First-principles data

harmonic transition-state theory on r²SCAN+rVV10//rev-vdW-DF2 predicts that the reaction Al(N(CH3)2)3Br* → Al(N(CH3)2)2Br* + N(CH3)2* on Al-terminated γ-TiAl(110) (remark: the same calculation in rev-vdW-DF2 missed its lab check on barriers; the slab's lower magnetic state isn't used) has a log10 of the forward rate constant in s⁻¹ (200 °C) of 7.0, a log10 of the forward rate constant in s⁻¹ (300 °C) of 8.0, a log10 of the forward rate constant in s⁻¹ (400 °C) of 8.8 and a log10 of the backward rate constant in s⁻¹ (300 °C, per site at unit coverages) of 1.8.